Calculated properties

compound, space group, system, theory, result
CuGePS, Pca2_1, -, r2SCAN+rVV10, bulk modulus 88 GPa
OsAl2, I4/mmm, -, HSE06+D3, formation energy -0.76 eV per atom
La2InTe, P4/mmm, (110)-oriented surface, r2SCAN+rVV10, surface energy 0.75 J/m²
Sr2Co2Ge2N, C2/m, -, r²SCAN, theoretical band gap 0.00 eV